r2SCAN+rVV10 predicts that Rb3Ce2HfSe6 in C2/m has a largest sphere-integrated spin magnetic moment of 1.10 μB.